Calculated properties

We ran r2SCAN + spin-orbit coupling on Al3CoNi2 (P4/mmm) and found that its magnetocrystalline anisotropy constant is -0.044 MJ/m³ and its MAE is -0.019 meV per magnetic atom.
When GeO4Ti (P2_1/c) (absolute temperature 300 K) is calculated with DFT-r2SCAN, the frequency at which the normalised accumulated lattice thermal conductivity reaches 50% is 143 cm⁻¹ and the frequency at which the normalised accumulated lattice thermal conductivity reaches 90% is 319 cm⁻¹.
We ran DFT-r2SCAN on Al4CoIrY2 (Amm2) and found that its Vzz(Ir) is 7.04 ×10²¹ V/m² and its ηQ(Ir) is 0.17.
We ran DFT-r2SCAN on a neutral In vacancy in LaPd2In (P63/mmc) (In-rich) (remark: ends as Pd on In's site beside a vacancy of Pd) and found that its change in total magnetization is 0.0 Bohr magnetons.
We ran r2SCAN+rVV10 with HSE06 band edges on Mo substituting for W (Mo_{W}) in O8P2W (C2/m) (at the defect's most favorable μ limit) (remark: further charges may be stable) and found that its E_form (EF at midgap) is 0.05 eV.
We ran r2SCAN with HSE06 band edges on Cd on Ag's site in Ag6Mo10O33 (P-1) (site 2i at 0.49 0.45 0.76, in equilibrium with the phases into which the crystal would decompose) (remark: further charges may be stable) and found that its E_form (EF at midgap) is 0.26 eV.
We ran DFT-r2SCAN on the 193Ir Mössbauer resonance in Al4CuIrSr2 (Amm2) and found that its Ir Mössbauer ΔEQ is 3.36 mm/s, its Vzz(Ir) is 21.8 ×10²¹ V/m² and its ηQ(Ir) is 0.11.
When Ca2Ir2La (Immm) is calculated with DFT-r2SCAN, the Vzz(La) is -6.75 ×10²¹ V/m² and the ηQ(La) is 0.64.
We ran r2SCAN+U+rVV10 on Hg3VO2F6 (C2/m) and found that its in-plane electron effective mass is 0.92 m_e, its density-of-states mass of conduction electrons is 0.93 m_e, its effective DOS Nc (T = 300 K) is 2.2e+19 cm⁻³, its energy separation to the next conduction band of the same spin is 0.31 eV, its separation between Ec↑ and Ec↓ is 0.11 eV and its hole mass is 2.8 m_e.
When the 197Au Mössbauer resonance in ordered Rb2AuAs0.5P0.5 (Amm2) is calculated with r2SCAN+rVV10, the Au Mössbauer ΔEQ is -5.87 mm/s, the Vzz(Au) is -55.3 ×10²¹ V/m² and the ηQ(Au) is 0.04.
We ran r2SCAN + spin-orbit coupling on holes in the valence band of ordered W0.5Mo0.5S2 (P-6m2) (remark: The undoped crystal's own electrons and holes change the coefficient by 10 μV/K or more up to 10¹⁸ per cm³ at 900 K, and the second set's often at heavier doping and lower temperature too. Those values hang on the gap, and on giving electrons and holes the same relaxation time. r2SCAN usually makes a gap too narrow. HSE06 gives these bands a gap of 1.34 eV) and found that its maximum S²σ/τ at 300 K for abs(S) ≥ 100 μV/K is 3.5 ×10¹⁰ W/(m K² s).
We ran DFT-r2SCAN on AuCeSn (P6_3/mmc) and found that its Ce 5d partial density of states at the Fermi level per eV per Ce atom is 0.40, its Ce 4f partial density of states at the Fermi level per eV per Ce atom is 0.14, its Au 5d partial density of states at the Fermi level per eV per Au atom is 0.041, its Sn 5s partial density of states at the Fermi level per eV per Sn atom is 0.006 and its Sn 5p partial density of states at the Fermi level per eV per Sn atom is 0.093.
We ran r2SCAN with HSE06 band edges on Sm substituting for Ba (Sm_{Ba}) in scheelite-type barium tungsten oxide (at the defect's most favorable μ limit) (remark: further charges may be stable) and found that its E_form (EF at midgap) is -0.59 eV.
When Mg2MnCr3S8 (R-3m) is calculated with r2SCAN + spin-orbit coupling, the local orbital moment on Cr for spin quantisation along the c axis is -0.017 Bohr magnetons and the Cr orbital magnetic moment (spin quantization axis along a) is -0.017 Bohr magnetons.
We ran DFT-r2SCAN on LaAu2GaAl (I-4m2) and found that its magnitude of e²qQ/h at the Au site is 17.3 MHz and its max. NQR freq. (Au) is 9.98 MHz.
We ran DFT-r2SCAN on MnTi (Fd-3m) and found that its magnetic moment per atom is 1.12 μ_B/atom.
We ran r2SCAN + spin-orbit coupling on FeAlF6 (P-31c) and found that its local orbital moment on Fe for spin quantisation along the c axis is 0.010 Bohr magnetons and its Fe orbital magnetic moment (spin quantization axis along [1 −1 0]) is 0.011 Bohr magnetons.
When Ni2PtV (I-4m2) is calculated with r2SCAN + spin-orbit coupling, the local orbital moment on V for spin quantisation along the c axis is 0.009 Bohr magnetons.
We ran r2SCAN+rVV10 with HSE06 band edges on Fd-3m TiW(100) [bcc (100)] on Pnma BiF3(010) (remark: this method failed a lab check: a barrier's change between two metals on one substrate) and found that its φBn is 0.77 eV.
When V on Sb's site in Na2Sb4O7 (C2/c) (site 8f at 0.21 0.43 0.28) is calculated with DD-RSH-CAM, the (+2/+1) charge transition level above the VBM is 1.65 eV.
When a B self-interstitial (B_{i}) in tin(II) tetraborate (SnB4O7) (Pmn2_1) is calculated with DFT-HSE06 (remark: further charges may be stable), the (+3/+2) charge transition level above the VBM is 2.91 eV, the (+3/+2) charge transition level below the CBM is 1.89 eV, the (+2/+1) charge transition level above the VBM is 3.31 eV and the (+2/+1) charge transition level below the CBM is 1.49 eV.
When ordered Cd0.8Zn0.2O (R3m) is calculated with HSE06 + spin-orbit coupling, the intrinsic Saa(600 K) is -714 uV/K, the intrinsic Saa(900 K) is -474 uV/K, the undoped c-axis Seebeck coefficient at 600 K is -878 uV/K and the undoped c-axis Seebeck coefficient at 900 K is -576 uV/K.
We ran r2SCAN+rVV10 with HSE06 band edges on Fm-3m CaSe(100) on Fm-3m PbSe(100) (remark: this method missed its lab check) and found that its conduction-band edge of CaSe above that of PbSe is 1.56 eV.
We ran r2SCAN + spin-orbit coupling on InTi4Zr (Cmmm) and found that its magnetocrystalline anisotropy constant is 0.010 MJ/m³ and its MAE is 0.0018 meV per magnetic atom.